First-principles data

O_i near the SiO2/GaN interface, both polar faces of GaN, 6.2 Å into the amorphous SiO2 from interface 1, the Ga face, (0001), of GaN against SiO2, bonded to 1 O + 1 Si at charge +1, bonded to 1 Ga + 1 Si at charge -2 by HSE06 (remark: one site in one model; its depth differs with its charge; this method missed its lab check) → transition level above valence band of GaN (+1/0) 0.01 eV, transition level below conduction band of GaN (+1/0) 3.20 eV, transition level above valence band of amorphous SiO2 (+1/0) 1.08 eV, transition level below conduction band of amorphous SiO2 (+1/0) 6.39 eV, transition level above valence band of GaN (0/-1) 1.28 eV, transition level below conduction band of GaN (0/-1) 1.93 eV
a Ga vacancy with added H near the interface of Al2O3 on GaN(0001), 0.8 Å into the GaN from interface 1, the Ga face, (0001), of GaN against Al2O3 by TASK (remark: one site in one model; the same calculation in HSE06 missed its lab check) → transition level above valence band of GaN (-1/-2) 1.21 eV
N_3≡As configuration, As substituting for the dangling-bond Si, near the interface of Si3N4 on the polar GaN faces, a-Si3N4/GaN(000-1) N-face, interface 2, 1.0 Å into the a-Si3N4 by HSE06 (remark: one site in one model; one charge is only metastable; includes a wider rearrangement of the stack; this method missed its lab check) → transition level above valence band of GaN (0/-2) 3.35 eV, transition level above valence band of GaN (-1/-2) 3.33 eV
Ga vacancy near the interface between HfO2 and GaN(0001), 6.1 Å into GaN from interface 1, Ga-face GaN (0001) / HfO2, 4-fold N coordination by HSE06 (remark: one site in one model; the defect moves or rebonds away from this site; this method missed its lab check) → transition level above valence band of GaN (+3/0) 1.09 eV, transition level below conduction band of GaN (+3/0) 2.12 eV, transition level above valence band of amorphous HfO2 (+3/0) 2.21 eV, transition level below conduction band of amorphous HfO2 (+3/0) 3.34 eV
Si on Ga's site with added H near the interface of pseudomorphic Al0.25Ga0.75N on GaN(0001), 4.2 Å into the Al0.25Ga0.75N from interface 1, the Ga face, (0001), of GaN against Al0.25Ga0.75N by r2SCAN (remark: one site in one model; the passivant doesn't stay bonded at the defect; its depth differs with its charge; the same calculation in HSE06 missed its lab check) → transition level above valence band of GaN (+2/0) 1.84 eV